Task: estimate the r2SCAN+rVV10 result for an isolated Sn adatom on NH-terminated TiN(111) (1 ML NH on the sites of the next N layer) (unreacted on the surface) (remark: this method missed its lab check; an idealized termination).
Answer: adatom binding energy Eb, free-atom reference (positive = bound) 2.46 eV

Task: estimate the RPBE result for a single Ta adatom on Ru(0001), with a quarter layer of O in hcp hollows (2×2) (including reactions with the surface) (remark: the same calculation in r2SCAN+rVV10 missed its lab check; it reacts with the surface, and a lower structure may well be missing).
Answer: adatom binding energy Eb, free-atom reference (positive = bound) 8.10 eV

Task: estimate the HSE06+D3(BJ)//r2SCAN+rVV10 result for an isolated In adatom on the bare MgO(100) surface (unreacted on the surface) (remark: the same calculation in r2SCAN+rVV10 missed its lab check).
Answer: adatom binding energy Eb, free-atom reference (positive = bound) 0.93 eV

Q: What does GGA-PBEsol give for a lone Nb adatom on H/Si(111) with every first-layer Si atom bearing one H (including reactions with the surface) (remark: the same calculation in r2SCAN+rVV10 missed its lab check; it reacts with the surface, and a lower structure may well be missing; the program warned about an electronic state)?
A: The adatom binding energy Eb, free-atom reference (positive = bound) is 4.72 eV.

Q: What does RPBE give for a lone Au ad-atom on Cu(111) (unreacted on the surface) (remark: the same calculation in r2SCAN+rVV10 missed its lab check)?
A: The adatom binding energy Eb, free-atom reference (positive = bound) is 2.45 eV.

Task: estimate the GGA-PBEsol result for a lone Au ad-atom on Pt(111) (unreacted on the surface) (remark: the same calculation in r2SCAN+rVV10 missed its lab check).
Answer: adatom binding energy Eb, free-atom reference (positive = bound) 3.22 eV

Q: What does r2SCAN+rVV10 give for Ni/β-Si3N4(0001) (single adatom, clean surface) (unreacted on the surface) (remark: this method missed its lab check; the surface is metastable, as it has a lower form)?
A: The adatom binding energy Eb, free-atom reference (positive = bound) is 4.46 eV.

Task: estimate the HSE06+D3(BJ)//r2SCAN+rVV10 result for a single tantalum adatom supported on monolayer PtSe2 in the 1T phase (including reactions with the surface) (remark: the same calculation in r2SCAN+rVV10 missed its lab check; an atom lies within the surface; it reacts with the surface, and a lower structure may well be missing).
Answer: adatom binding energy Eb, free-atom reference (positive = bound) 7.37 eV